{"formula": "Mo3S3Br", "sg": "R-3, no. 148", "xc": "r2SCAN", "total magnetic moment per atom [μB per atom]": 0.00}
{"formula": "RhPt4", "sg": "I4/m, no. 87", "case": "(121) face", "xc": "r2SCAN", "E_vac − EF [eV]": 5.58}